Computed values

r2SCAN gives hexagonal Y₂Ge [P6̄2m] a formation energy of -0.79 eV per atom. r²SCAN+rVV10 predicts that tetragonal Pd₂S [P4₁2₁2] has a formation energy of -0.22 eV per atom. r2SCAN predicts that rhombohedral Be₃N₂ [R3̄m] has a formation energy of -1.04 eV per atom. When Be3N2 (Ia-3) is measured, the formation enthalpy is -589.9 kJ/mol (298 K). r²SCAN+rVV10 gives BiAsS3 [P21] a formation energy of -0.27 eV per atom. r2SCAN predicts that monoclinic ZnSiO₃ [C2/c] has a formation energy of -2.34 eV per atom. Experimentally, ZnSiO3 (phase not stated) has a formation enthalpy of -1260 kJ/mol (298 K). r2SCAN gives MgBeH4 [Cmcm] a formation energy of -0.17 eV per atom. r²SCAN+rVV10 gives triclinic Na₂NbSe₃ [P1̄] a formation energy of -1.13 eV per atom. r2SCAN gives BaGe2O4 [Pnma] a formation energy of -2.11 eV per atom. r2SCAN gives monoclinic Nd₂PdPb [P2₁/c] a formation energy of -0.78 eV per atom. r2SCAN gives tetragonal Cu₅Si₂ [P4̄2c] a formation energy of -0.01 eV per atom. r2SCAN gives monoclinic TaSi [P2/c] a formation energy of -0.48 eV per atom. r2SCAN gives RbK5Si6B18 [P3m1] a formation energy of -0.08 eV per atom. r2SCAN predicts that tetragonal Cr₃Mn₃In₂ [P4/mmm] has a formation energy of 0.05 eV per atom. r2SCAN gives monoclinic SrNb [P2₁/c] a formation energy of 0.06 eV per atom. r²SCAN+rVV10 gives triclinic SnGeO [P1̄] a formation energy of -0.88 eV per atom. r²SCAN+rVV10 predicts that monoclinic AlRhS₃ [P2₁/m] has a formation energy of -0.88 eV per atom. r2SCAN predicts that tetragonal Ni₃Pd₅ [P4/mmm] has a formation energy of 0.00 eV per atom. r²SCAN+rVV10 gives orthorhombic NbCo₂As₃ [Pnma] a formation energy of -0.37 eV per atom. r²SCAN+U+rVV10 predicts that orthorhombic MnFeO₂(OH) [Pbca] has a formation energy of -1.63 eV per atom. r2SCAN predicts that orthorhombic Ba₂Rh₅B₄ [Fmmm] has a formation energy of -0.54 eV per atom. r2SCAN predicts that monoclinic AlPO₄ [P2₁] has a formation energy of -2.62 eV per atom. In the lab, AlPO4 (phase not stated) shows a formation enthalpy of -1733.8 kJ/mol (single crystal, 298 K). r2SCAN predicts that cubic Co₈Ni₁₅B₆ [Fm3̄m] has a formation energy of -0.12 eV per atom. r²SCAN+rVV10 gives triclinic Ti₂CN₄ [P1̄] a formation energy of -1.11 eV per atom. r²SCAN+U gives orthorhombic Ni₂PdO₄ [Cmmm] a formation energy of -0.95 eV per atom. r²SCAN+rVV10 gives monoclinic XeBr₂ [P2₁/c] a formation energy of -0.06 eV per atom. r2SCAN predicts that tetragonal Hf₂₂In₁₃Ga₇ [I4mm] has a formation energy of -0.37 eV per atom. r²SCAN+rVV10 gives SeO2 [Pbcm] (no spin) a formation energy of -0.72 eV per atom. Measurements on SeO2 (tetragonal, P42/mbc) find a formation enthalpy of -225.4 kJ/mol, or -0.7787 eV/atom (298.15 K). r2SCAN gives triclinic SrAl₃B [P1̄] a formation energy of -0.10 eV per atom. r2SCAN predicts that orthorhombic BeCN₂ [Pnma] has a formation energy of -0.59 eV per atom. r²SCAN+rVV10 predicts that YIF8 [P-1] has a formation energy of -2.82 eV per atom. r²SCAN+U predicts that hexagonal Lu₂CuFeO₅ [P6̄m2] has a formation energy of -2.71 eV per atom. r²SCAN+rVV10 predicts that cuprostibite (Cu₂Sb) (no spin) has a formation energy of 0.02 eV per atom. As measured, Cu2Sb (P4/nmm) has a formation enthalpy of -2.75 kcal/mol.